DFT results

formula  symmetry  system  theory  remark  result  observed
SnSi7  P-4m2  +1% biaxial strain in the (001) plane  GFN1-xTB (tight binding)  -  cell volume per atom 23.3 Å³/atom  -
rocksalt PbTe  -  -  PBEsol  -  n_e − n_o 0.000  -
InSn  Pm-3m  -  LDA  without LO-TO splitting  highest phonon wavenumber at q = 0 (without LO–TO splitting) 90 cm⁻¹  -
RbICl2  P6_3/mmc  -  PBEsol  without LO-TO splitting  highest phonon wavenumber at q = 0 (without LO–TO splitting) 283 cm⁻¹  -
CaCuGa2Ge  I4mm  -  HSE06  -  calculated band-gap energy 0.00 eV  -
PbBe3TeSSe2  Cm  -  HLE17  -  m_e* 0.63 m0  -
Nb7Au  P4/mmm  -  HSE12s  -  density of states within about 0.2 eV of the Fermi energy 0.711 states/eV per atom  -
wurtzite MgSe  P6_3mc  +1.5% uniaxial deformation along [11-20]  DD-PBE0  -  calculated minimum vertical band gap 4.013 eV  unstrained MgSe (zinc blende, F-43m): band gap = 4.05 eV (300 K)